Calculated properties

harmonic transition-state theory on r²SCAN+rVV10//rev-vdW-DF2 gives the surface reaction SiH4_ads → SiH3_ads + H_ads on Mo(110) with 8.0 × 10¹⁴ cm⁻² of preadsorbed O (cell cross-section 1.12 nm^2) (remark: the same calculation in rev-vdW-DF2 missed its lab check on clean surfaces' barriers; the layer rearranges into a higher form than its reference, and a lower one may exist) a log10 γ (reaction probability per gas-phase collision with the surface, no blocking by the layer, 300 °C) of 0.0.

harmonic transition-state theory on r²SCAN+rVV10//rev-vdW-DF2 predicts that the reaction HCN* → CH* + N* on Ru(0001) precovered with 9.8 CH per nm² (1.02 nm² cell) (remark: the same calculation in rev-vdW-DF2 missed its lab check on clean surfaces' barriers; any barrier to entering the layer is left out) has a log10 γ (reaction probability per gas-phase collision with the surface, no blocking by the layer, 300 °C) of 0.0.